At the HSE06 on r2SCAN geometries level, a Ga atom (bonded to 5 O at 1.90 to 2.11 Å) in amorphous InGaZnO4 (quenched, defect-free, sample ID 4) (remark: such values missed their lab check; a learned potential made the glass) shows a gallium-71 quadrupolar coupling C_Q of -10.6 MHz.